rVV10 gives tungsten titanium molybdenum telluride (W₂TiMoTe₈) in P1 an electronic density of states near the Fermi level (within about 0.4 eV) of 0.506 states/eV per atom.
r²SCAN+rVV10 predicts that Cl at the O position (Cl(O)) in radium scandium platinum oxide (Ra₂ScPtO₆) in Fm3̄m (1 in 24) has an electronic density of states near the Fermi level (within about 0.4 eV) of 0.510 states/eV per atom.
r²SCAN+D3(BJ) gives Sc6SnSe5 in C2/m an electronic density of states near the Fermi level (within about 0.4 eV) of 0.546 states/eV per atom.
DFT (PBEsol) gives Lu substituting for Pd in VPd3 in Pm-3m (1 in 24) an electronic density of states near the Fermi level (within about 0.4 eV) of 1.021 states/eV per atom, a spin polarization around the Fermi energy of 72.79 %, a total spin moment per cell of 12.37 Bohr magnetons and a maximum site-projected spin moment of 1.465 Bohr magnetons.
HSE06 hybrid DFT predicts that a neutral Pd vacancy (V(Pd)) (site 1 of 3) in LaPd₆Cu₆ intermetallic in C2/m (26-atom cell) has an electronic density of states near the Fermi level (within about 0.4 eV) of 0.248 states/eV per atom.
r²SCAN+D3(BJ) predicts that As at the S position (As(S)) (site 3 of 4) in niobium disulphide in P6̄m2 (1 in 24) has an electronic density of states near the Fermi level (within about 0.4 eV) of 0.699 states/eV per atom.
HSE06 hybrid DFT gives a neutral Sc vacancy (V(Sc)) in scandium zinc germanide (ScZn₂Ge) in P4/mmm (32-atom cell) an electronic density of states near the Fermi level (within about 0.4 eV) of 0.255 states/eV per atom.
MS-PBEl gives Br at the Te position (Br(Te)) in scandium palladium telluride (ScPd₅Te) in P4/mmm (1 in 4) an electronic density of states near the Fermi level (within about 0.4 eV) of 0.395 states/eV per atom.
DFT (PBEsol) predicts that neutral interstitial Hf (Hfᵢ) in Hf₂CSi in P6₃/mmc (32-atom cell) has an electronic density of states near the Fermi level (within about 0.4 eV) of 0.385 states/eV per atom.
r²SCAN+D3(BJ)+SOC predicts that TaWMo2Se8 in Imm2 has an electronic density of states near the Fermi level (within about 0.4 eV) of 0.239 states/eV per atom.
r²SCAN+rVV10 predicts that Ge at the As position (Ge(As)) in ordered Hf₀.₅Ti₀.₅As₀.₅P₀.₅ in P3̄m1 (1 in 8) has an electronic density of states near the Fermi level (within about 0.4 eV) of 0.345 states/eV per atom.
r2SCAN meta-GGA gives a neutral Mg vacancy (V(Mg)) (14-fold site) in Mg₃Sc₄Al intermetallic in P4/mmm (32-atom cell) an electronic density of states near the Fermi level (within about 0.4 eV) of 0.921 states/eV per atom.
DFT-LDA gives Sn4Cd2Te3S3 in Amm2 an electronic density of states near the Fermi level (within about 0.4 eV) of 0.197 states/eV per atom.
r2SCAN meta-GGA gives a neutral Ti antisite on the Cr site (Ti(Cr)) in Ti₂Cr₂C₃N in R3̄m (32-atom cell) an electronic density of states near the Fermi level (within about 0.4 eV) of 0.460 states/eV per atom.
DFT-LDA predicts that Na at the Ba position (Na(Ba)) in EuGe2-type barium disilicide (16.7% Na) has an electronic density of states near the Fermi level (within about 0.4 eV) of 0.316 states/eV per atom.
HSE06 hybrid DFT gives a neutral Ga antisite on the Au site (Ga(Au)) in TiAuZnGa intermetallic in Pmmm (32-atom cell) an electronic density of states near the Fermi level (within about 0.4 eV) of 0.427 states/eV per atom.